First-principles data

crystal & symmetry & method & result \\
\hline
CoFNa$_2$O$_4$P & P6$_3$/m & DFT-HSE06 & calculated band gap E$_g$ 4.9 eV \\
intermetallic Nb$_2$Rh$_3$In$_2$ & R$\bar{3}$m & DFT-r2SCAN & ħω_p (intraband, unscreened) 2.58 eV; smallest principal value of unscreened ħω_p 2.44 eV; energy of the lowest plasmon mode 12.10 eV; α$_s$ (opaque sample) 47 %; VLT (10 nm film) 23 %; width of the hyperbolic region 0.00 eV \\
hafnium cobalt arsenide (Hf$_2$CoAs$_2$) & P6$_3$/mmc & DFT-r2SCAN & As 4p electron count per atom (filled states) 3.8; occupied As 4p band centre relative to E$_F$ -4.65 eV \\
CuF$_5$Sb & C2/c & DFT-HSE06 & calculated smallest valence-to-conduction band separation at the same k-point 4.61 eV; calculated fundamental gap including spin–orbit effects 4.50 eV \\
PdRh2Te6 & P-31m & r2SCAN+rVV10 & EFG tensor eigenvalue V$_{zz}$ for Te 14.6 ×10²¹ V/m²; (V$_{xx}$ − V$_{yy}$)/V$_{zz}$ at the Te site 0.34 \\
intermetallic Pd$_4$Pt$_7$In & P$\bar{1}$ & DFT-r2SCAN & plasma frequency ω$_p$ 3.77 eV; rms band velocity at the Fermi level 2.52 ×10⁵ m/s; figure of merit ρ$_{0λ}$ 10.6 ×10⁻¹⁶ Ω m²; lowest plasma frequency ω$_p$ 3.38 eV; largest principal value of ω$_p$ 4.29 eV; product of bulk resistivity and mean free path (ρ$_{0λ}$) along the optimal axis 8.55 ×10⁻¹⁶ Ω m² \\
MnO$_{12}$P$_4$ & C2/c & DFT-HSE06 & calculated smallest valence-to-conduction band separation at the same k-point 2.00 eV \\
calcium palladium oxide (CaPd$_3$O$_6$) & Cmmm & DFT-r2SCAN & ΔE$_f$ -1.2 eV/atom \\
intermetallic ZrRh$_2$Pt & P4/mmm & DFT-r2SCAN & Im ε$_{inter}$ at ħω = 0.5 eV 9.7; Im ε$_{inter}$ at ħω = 0.75 eV 37; Im ε$_{inter}$ at ħω = 1 eV 39; Im ε$_{inter}$ at ħω = 1.25 eV 31; Im ε$_{inter}$ at ħω = 1.5 eV 27; Im ε$_{inter}$ at ħω = 2 eV 16 \\
nickel tungsten oxide (NiWO$_4$) & P2/c & r2SCAN+U & electron DOS effective mass 3.7 m_e; effective density of states in the conduction band at 300 K 1.8e+20 cm^-3; ΔE to next CB (same spin) 0.13 eV; hole effective mass 4.9 m_e; DOS effective mass m*$_{DOS}$ (holes) 8.1 m_e; effective density of states for holes at T = 300 K 5.8e+20 cm^-3 \\
Mg4IrPt3 & P4/mmm & DFT-r2SCAN & Im ε$_{inter}$ at ħω = 3 eV 8.8; Im ε$_{inter}$ at ħω = 5 eV 5.3 \\
barium hafnium nitride (BaHf$_3$N$_4$) & P6$_3$/mmc & DFT-r2SCAN & mean Ba Bader volume 21.1 Å^3; mean Hf Bader volume 11.1 Å^3; mean N Bader volume 13.3 Å^3 \\